DFT results

DFT (LDA) run on uncharged 180° domain wall in an NbOI2-type monolayer of NbOCl2, at +2% strain along the metal-oxygen chain axis with the other axis held, started between two pairs of chains, two walls per 2 cells (remark: not checked against measurements; the wall may be at a saddle, and functionals differ widely) finished: domain wall energy (negative if stripe domains are favored) = 0.49 meV/Å, ratio of the peak polar displacement between domain walls to that of the monodomain layer = 0.99
r2SCAN+rVV10 run on uncharged 180° domain wall in an NbOI2-type monolayer of NbOBr2, at +2% strain along the metal-oxygen chain axis with the other axis held, started within a pair of chains, two walls per 2 cells (remark: not checked against measurements; the wall may be at a saddle, and functionals differ widely) finished: domain wall energy (negative if stripe domains are favored) = 1.82 meV/Å, ratio of the peak polar displacement between domain walls to that of the monodomain layer = 0.98
r2SCAN+rVV10 run on uncharged 180° domain wall in an SnS-type monolayer of SnS, started between two rows, two walls per 10 cells (remark: not checked against measurements; the wall may be at a saddle, and functionals differ widely) finished: domain wall energy (negative if stripe domains are favored) = 57.92 meV/Å, wall width (from the steepest gradient between rows) = 3.9 Å, ratio of the peak polar displacement between domain walls to that of the monodomain layer = 1
DFT (LDA) run on uncharged 180° domain wall in an SnS-type monolayer of GeS, started on a row with an upper metal, two walls per 10 cells (remark: not checked against measurements; the wall may be at a saddle, and functionals differ widely) finished: domain wall energy (negative if stripe domains are favored) = 57.02 meV/Å, wall width (from the steepest gradient between rows) = 7.2 Å, ratio of the peak polar displacement between domain walls to that of the monodomain layer = 0.98
r2SCAN+rVV10 run on uncharged 180° domain wall in an SnS-type monolayer of SnSe, at -2% strain along the armchair axis with the other axis held, started on a row with an upper metal, two walls per 10 cells (remark: not checked against measurements; the wall may be at a saddle, and functionals differ widely) finished: domain wall energy (negative if stripe domains are favored) = 31.72 meV/Å, wall width (from the steepest gradient between rows) = 10.30 Å, ratio of the peak polar displacement between domain walls to that of the monodomain layer = 0.95